## Y interstitial in hydrogenated amorphous silicon (a-Si:H, 10 at.% H), net charge +2, Fermi energy at midgap, cell average over ground-state sites
HSE06 on r2SCAN geometries results
remark: not checked against measurements; a learned potential made the glass; charge or spin leaves the guest in some cells; the glass settled further in some cells
solution energy (against a free Y atom): -4.86 eV

## additional C atom in a-MoN, single periodic cell, energetically preferred site, surrounded by Mo at 2.02, 2.07, 2.07, 2.12, 2.16 Å
r2SCAN meta-GGA results
remark: a most stable site has a host atom moved to another place, and a lower one may have been missed; a learned potential made the glass
Bader charge of C: -1.29 e
rough partial volume of C: 3.7 Å³
largest displacement of a host atom (one of N): 2.80 Å

## C in Fd-3m, Pd on C's site, charge -1, spin 3/2, about Td symmetry, nucleus: C with 4 C at 1.54 to 1.56 Å, 2.96 Å from the atom with the most spin, mean of 12 alike
r2SCAN on HSE06 geometries results
remark: in a test radical the isotropic part was over 25% off the all-electron value
isotropic ¹³C hyperfine coupling a: 4.97 MHz
axial ¹³C hyperfine coupling b (A∥ = a + 2b): -0.40 MHz

## Al2SiO5 (amorphous), reaction Al-O + H2 → Al-H + H-O of one molecule with one Al-O bond, at one 1.7 Å bond picked for a low transition state and for a low product, with the attacked Al bonded to 4 O, and the leaving O to 2 Al at an angle of 126° to the bond, at the transition state
r2SCAN+rVV10 results
remark: a learned potential made the glass; other bonds change too; the attacked bond doesn't fully break
Bader charge of the attacked Al: 2.49 e
Bader charge of the leaving O: -1.52 e
Bader charge of the molecule's attacking H: -0.56 e
Bader charge of the transferred H: 0.46 e

## 2H-MoSe2 (P63/mmc) substitutionally doped with phosphorus to 3.2×10²⁰ cm⁻³ (1% of the selenium sites), bulk layered host at its undoped r2SCAN+rVV10 lattice constants, regularly spaced neutral dopants, without spin-orbit effects
r2SCAN on r2SCAN+rVV10 geometries results
remark: not checked against measurements
Fermi level below the valence band edge: 0.136 eV
Fermi level below the conduction band edge: 1.086 eV

## amorphous In-Zn oxide (In:Zn = 1:2), O atom (bonded to 1 In and 3 Zn at 2.00 to 2.17 Å), defect-free, quenched sample 4
r2SCAN meta-GGA results
remark: such values missed their lab check; a learned potential made the glass; the sign means little, as η is near 1
quadrupole coupling C_Q of ¹⁷O: -2.21 MHz
field-gradient asymmetry η: 0.95

## Ga-site-doped GaAs (F-43m) with 3.4×10²⁰ Tl atoms per cm³ (1.56% of that sublattice), without spin-orbit coupling, periodic arrangement of neutral dopant atoms, undoped bulk r2SCAN cell dimensions
TASK on r2SCAN geometries results
remark: the same calculation in HSE06 missed its lab check
calculated change in the band gap on doping (between the host-like band edges): -0.032 eV

## the reaction N2H4* → 2 NH2* on Ir(211) precovered with 9.1 NH per nm², 1.09 nm² cell
optB88-vdW//rev-vdW-DF2 results
remark: the same calculation in rev-vdW-DF2 missed its lab check on clean surfaces' barriers; the barrier may be too high, as the path starts above the reactants' lowest state; the saddle has no imaginary mode on a rigid slab; the layer rearranges into a higher form than its reference, and a lower one may exist; the barrier may be too low, as DFT didn't follow the whole path
activation barrier from the adsorbed reactant: 0.97 eV
energy of the transition state less that on the clean surface, both relative to the gas: 1.57 eV

## amorphous phase of In-Ga-Zn-O with 5:1:3 cation stoichiometry, O atom (of a hydroxyl; neighbours In at 2.24 Å (which has 5 O), In at 2.25 Å (6 O), In at 2.26 Å (5 O); H at 1.023 Å; 1.02 Å from the defect) at an O vacancy holding two H (charge +2; as one H on metal and a hydroxyl; the missing O was bonded to 2 In and 2 Zn; nearest metals In at 1.9 Å, Zn at 2.1 Å, Zn at 2.2 Å, In at 2.6 Å and Zn at 3.7 Å)
HSE06 ΔSCF on r2SCAN geometries results
remark: a learned potential made the glass; without the cell's charged background, about 0.2 eV higher per unit of positive charge
core-level O 1s binding-energy shift (relative to its element's mean in the defect-free film): 1.12 eV

## second saddle point on the aqueous HF2⁻/NH4⁺ cleavage path of the Ge-Si bond of Ge(SiH3)2(OH)-SiH3 (cluster model of SiGe), HF2⁻ attacking, 3 further explicit waters, etchant at 1 mol/L, its parts already together, direct path with no adduct; at this point: 2 H transfers
ωB97M-V/SMD//B3LYP-D4 results
intrinsic atomic orbital charge on the central Ge: 0.86 e
intrinsic atomic orbital charge on the leaving Si: -0.06 e

## clean Ni(111), ordered monolayer of C6H6O (R-OH → RO* + ½ H2, R = phenyl), 3.85 molecules/nm², 2 per cell
r2SCAN+rVV10 on rev-vdW-DF2 geometries results
remark: not checked against measurements
work function of the uncoated surface: 5.01 eV

## reaction 6 AlH3(N(CH3)3)(g) + RuO4(g) → RuAl6(s) + 6 N(CH3)3(g) + 5 H2(g) + 4 H2O(g)
rev-vdW-DF2 results
remark: this method missed its lab check, putting depositions too far uphill
electronic reaction energy: -8.51 eV
reaction free energy with each gas at 1 bar (200 °C): -12.95 eV
reaction free energy with each gas at 1 bar (300 °C): -13.94 eV
reaction free energy with each gas at 1 bar (400 °C): -14.94 eV

## hydrogenated amorphous silicon carbide (SiC:H) with 42% H (modelled as Si40C44H60), one HCl molecule, at one cell's bottleneck, in a ring of 9 Si and 9 C atoms, centred 1.63 Å from the nearest atom of the undisturbed glass, closest contact H to H 1.46 Å
transition-state theory on r2SCAN+rVV10 results
remark: not checked against measurements; the glass is a bond-switching model; for the intact gas, which may also react with the glass; uncertain by an order of magnitude or more; a real film may be far more permeable
log10 of the permeability in mol/(m s Pa) (that cell's, dilute gas, 25 °C): -52.9
log10 of the permeability in mol/(m s Pa) (that cell's, dilute gas, 200 °C): -39.2
log10 of the permeability in mol/(m s Pa) (that cell's, dilute gas, 400 °C): -32.2

## amorphous In-Zn-O with In:Zn = 1:1, 10 non-hydroxyl O atoms (those within 4 Å of the defect) at interstitial H (charge -1; as a hydroxyl; nearest metals Zn at 2.3 Å, Zn at 2.5 Å, In at 2.8 Å, Zn at 3.3 Å and In at 3.3 Å)
r2SCAN meta-GGA results
remark: not checked against measurements; a learned potential made the glass; it may ionize in a larger cell; metals trap two of the electrons, and in HSE06 such forms are almost never as stable as charge +1; without the cell's charged background, about 0.2 eV higher per unit of positive charge
mean initial-state O 1s binding-energy shift (relative to the same atoms without the defect): -0.19 eV

## interstitial O near the interface of amorphous ZrO2 on amorphous Al2O3, 0.2 Å into the amorphous Al2O3 from interface 2, bonded to 1 Al + 1 O + 2 Zr at charge 0, bonded to 2 Al + 1 Zr at charge -2
HSE06 hybrid DFT results
remark: one site in one model; a metastable level; this method missed its lab check; includes rebonding
mass-weighted displacement ΔQ between the charge states (0/-1): 4.2 amu^½ Å

## second saddle point on the path by which HF and H3O⁺ together cleave the In–O bond of the In2O3 model compound InF2(H2O)-OIn(OH)2(H2O) in water, 3 further explicit waters, etchant at 1 mol/L, its parts already together, a path on which the metal first binds the new group; at this point: In-O breaks
B3LYP-D4/C-PCM results
magnitude of the imaginary frequency: 81 cm-1

## InP in F-43m, Ni on In's site at the P core of the perfect 60° dislocation, Burgers vector 1/2⟨110⟩, line along ⟨110⟩, glide plane (111), core structure: glide set, with a 5/7 ring and a single period, one defect per 16.7 Å of line
r2SCAN meta-GGA results
remark: this method missed its lab check in Si; includes the potential of a charged line, which depends on the cell
binding energy to the dislocation (positive if they attract, Fermi level 63% of the way up the gap, charge +1 at the core and -1 in the bulk): 0.80 eV
binding energy to the dislocation (positive if they attract, charge -1): 0.21 eV

## NaCl-type Al0.67Sc0.33N with zinc substituting for 8.33% of the cations and oxygen for 8.33% of the anions, zero external stress, random alloy modelled by one Al28Sc16Zn4N44O4 SQS
r2SCAN meta-GGA results
remark: not checked against measurements
lattice constant a: 4.242 Å

## H-covered GaN(000-1), reaction NH2(g) + H* → NH3(g) (abstraction by a radical) at a surface N atom, H on three top atoms in four, 1.05 nm² cell
r2SCAN+rVV10 results
remark: not checked against measurements
adsorption energy before reaction (negative if bound): -0.46 eV
reaction energy (from the separated reactants to the separated products): -0.09 eV
reaction energy (from the separated reactants to the adsorbed products, before desorption): -0.55 eV
desorption energy of the gaseous product: 0.46 eV

## a-SiO2/a-InGaZnO4 stack (model 2), added N atom (bonded to 2 Ga at 1.91 to 1.95 Å, 1 Zn at 1.95 Å and 1 In at 2.17 Å; 2.2 Å into the amorphous InGaZnO4 from the interface) at an O vacancy with added N (charge -1; 2.2 Å into the amorphous InGaZnO4 from the interface) in a stack
HSE06 hybrid DFT results
remark: one small model of the interface; includes a wider rearrangement of the stack
intrinsic-atomic-orbital (IAO) charge of N (ground state): -1.12 e

## Co in P63/mmc, (0001) biaxial tension, equal in-plane strains, zero out-of-plane normal stress
DFT (PBEsol) results
remark: not checked against measurements
ideal biaxial strength (first peak of the true stress): 28.1 GPa
engineering biaxial strain at the peak stress: 12 %
ratio of the ideal strength to the biaxial modulus: 0.052

## (10-10) surface of AlN with one NH2 group bonded to each outermost aluminum and one hydrogen atom to each outermost nitrogen, band of the Al-N stretch of NH2 bonded to Al and Hf (one mode per cell) at the reacting site before the step N-H* + N-Hf(NH2)3* → (N)2Hf(NH2)2* + NH3 (earlier: HfCl4 binds at N-H and loses Cl as HCl, then NH3 replaces the grafted group's Cl with NH2, releasing HCl (three times)), 0.9 nm² per periodic cell
DFT (PBEsol) results
remark: not checked against measurements; another conformer than in r2SCAN+rVV10
infrared intensity (per cell, field normal to the surface): 1.3 km/mol

## Si(100)-p(2×2) + 1.7 I/nm², adsorbed on the bare buckled-dimer surface, reaction HI(g) → I(surface) + 1/2 H2(g), 1.18 nm² slab cell
HSE06//r2SCAN+rVV10 results
remark: r2SCAN+rVV10 missed its lab check on metals
mean reaction energy (from zero up to this coverage): -1.76 eV

## rutile TiO2 supercell (16 formula units) with 2 Sc and 1 Mo substituting for Ti atoms, lowest-energy supercell configuration found, free of stress, orthorhombic Fmm2, undistorted rutile cell axes a ≤ b, single domain at 0 K, clamped cell
DFT-LDA results
remark: the same calculation in r2SCAN+rVV10 missed its lab check; the rutile cell can't hold a distortion that may lower it; functionals disagree over twofold along one direction; functionals give different space groups; the cell is polar, so this may be a frozen ferroelectric's response; undoped rutile TiO2 comes out much too soft
mean static permittivity: 396
static permittivity along a: 356
static permittivity along b: 356
static permittivity along c: 477

## the gas-phase ligand exchange HfF4 + BCl3 → HfClF3 + BCl2F
PBE0-D3(BJ)//ωB97X-D3(BJ) results
remark: not checked against measurements
transition-state enthalpy at 298 K (relative to the separated reactants, singlet path, step 2 of 2): -39.6 kJ/mol

## gas-phase dissociation Mg(NEt2)(OH) → Mg(NEt2) + OH
CCSD(T)//ωB97X-D3(BJ) results
remark: not checked against measurements
bond dissociation energy at 0 K: 4.81 eV

## GaAs in F-43m, substitutional Ni on the Ga site at the As-core 30° Shockley partial, Burgers vector 1/6⟨112⟩, line along ⟨110⟩, glide plane (111), core structure: glide set, with its core atoms paired along the line, one defect per 16.0 Å of line
r2SCAN meta-GGA results
distance from Ni to its nearest atom (at the core, charge -1): 2.37 Å
Löwdin charge of Ni (at the core, charge -1): 0.77 e
Hirshfeld moment of Ni (at the core, charge -1): 1.20 μB
distance of its best site from the core's centre (charge -1): 1.8 Å
excess Voronoi volume of its best site in the clean core (charge -1): 8.4 %

## reaction Cu(P(CH3)3)(acac)* → Cu(CH3C(O)CHC(CH2)O)(P(CH3)3)* + H* on Al-terminated θ-CuAl2(001) precovered with 1.6 acac per nm², 1.83 nm² cell, acac: acetylacetonate
RPBE//rev-vdW-DF2 results
remark: the surface itself rearranges; any barrier to entering the layer is left out
energy of the transition state relative to the gas-phase reactant: 0.72 eV

## initially bare tetragonal SrTiO3(001), TiO2-ended, after adsorbing 5.0 HF per nm², 1.21 nm² cell
r2SCAN+rVV10 results
remark: a rebuilt layer, which a real surface needn't reach
highest occupied level of the slab's upper half (relative to vacuum): -6.76 eV
lowest unoccupied level of the slab's upper half (relative to vacuum): -4.29 eV

## reaction (CH3)2NNH2* → N(CH3)2* + NH2* on Ru(0001) precovered with 3.1 Me-amd per nm², 1.59 nm² cell, Me-amd: N,N'-dimethylacetamidinate
harmonic transition-state theory on optB88-vdW//rev-vdW-DF2 results
remark: the same calculation in rev-vdW-DF2 missed its lab check on clean surfaces' barriers; the barrier may be too high, as the path starts above the reactants' lowest state; may be too fast, as any rise to the separated fragments isn't counted
log10 of the forward rate constant in s⁻¹ (200 °C): 2.5
log10 of the forward rate constant in s⁻¹ (300 °C): 4.2
log10 of the forward rate constant in s⁻¹ (400 °C): 5.4
log10 of the reaction probability per collision from the gas (300 °C, if the layer doesn't block it): -10.1

## reaction CpNi(NO)(g) + HCl(g) → NiCl(NO)(g) + C5H6(g)
ωB97X-D3(BJ) results
remark: spin-contaminated
Ni-C distance (reacting bond in the first reactant): 2.14 Å
Ni-C Mayer bond order (reacting bond in the first reactant): 1.74
Hirshfeld charge on the Ni in the first reactant: 0.17 e

## aqueous [Sr(C10H12N2O8)(H2O)3]²⁻, tricapped trigonal prismatic, singlet, ligand bound by 2 amine N and 4 carboxyl O; ligand, in any protonation state: ethylenediaminetetraacetate
B3LYP-D4/C-PCM with no outer waters results
O-H bond length of the most positive H: 0.969 Å
zero-point energy: 803.6 kJ/mol
coordination number of Sr: 9